Computed values

Crystal	Symmetry	Method	Remark	Heat of formation [eV per atom]
MgZnSe2	P63mc	LDA	doubtful: it includes the strain energy of another functional's geometry	-0.91
SrPb2F6	P-3m1	WC	doubtful: it includes the strain energy of another functional's geometry	-2.87
Sn3O4 (tritin tetraoxide)	P42/mbc	GGA-PBEsol	-	-1.49
AlGa4P4Sb	Cm	GGA-PBE	-	-0.37